Computed values

crystal  symmetry  system  theory  remark  result
BaCd  -  (110) film, about 9 Å thick, with Sr for the outermost Ba  hybrid DFT (HSE06)  -  density of states within about 0.2 eV of the Fermi level 0.622 states/eV per atom
BaSrIn  #216  (110) surface, t_film = 11.5 Å  r2SCAN+SOC  doubtful: it includes the strain energy of another functional's geometry  surface energy 0.44 J/m2